DFT results

Pt(111)/wz-Al₀.₆₇Sc₀.₃₃N(0001)/Pt(111) heterostructure under short-circuit conditions, 8 cation planes thick, ordered alloy with zigzag chains of the rarer cation, fcc Pt strained to fit the film, abrupt single-domain model, with Ta in place of the metal of the electrode's first plane at its top interface, polarized away from the top interface, planes counted from the interface that the polarization points away from by r2SCAN+rVV10 (remark: not checked against measurements; an electrode reconstructed) -> layer-averaged cation Bader charge (cation layer 7) 2.23 e, layer-averaged cation Bader charge (cation layer 8) 2.18 e
ferroelectric o-phase (Pca21) Hf₀.₅Zr₀.₅O₂ (001) layer between two grounded Ti-terminated TiN (111) contacts, 8 cation planes thick, ordered alloy, rock-salt TiN strained to fit the film, abrupt single-domain model, polarization counted from cubic fluorite, polarized from bottom to top, with one added O atom in the top electrode, one per 79 Å², neutral cell, planes counted from the interface that the polarization points away from by r2SCAN+rVV10 (remark: not checked against measurements; an electrode reconstructed; the defect may be spread over several sites; the film became distorted at an interface) -> layer-averaged cation Bader charge (cation layer 7) 2.54 e, layer-averaged cation Bader charge (cation layer 8) 2.08 e
zero-bias junction of w-GaN(0001) with N-terminated VN(111) on both sides, 8 cation layers, rock-salt VN strained to match the film, abrupt interfaces, single domain, layers numbered along the polarization direction by r2SCAN+rVV10 (remark: not checked against measurements; an electrode reconstructed) -> layer-averaged cation Bader charge (cation layer 7) 1.62 e, layer-averaged cation Bader charge (cation layer 8) 1.66 e
a shorted capacitor of polar (Pca21) ZrO2 (001) between Mo(110) electrodes, 8 cation planes thick, bcc Mo strained to fit the film, abrupt single-domain model, polarization counted from cubic fluorite, with 1/2 F added for each outermost cation at its top interface, polarized toward the top interface, planes counted from the interface that the polarization points away from by r2SCAN+rVV10 (remark: not checked against measurements) -> layer-averaged cation Bader charge (cation layer 7) 2.68 e, layer-averaged cation Bader charge (cation layer 8) 2.44 e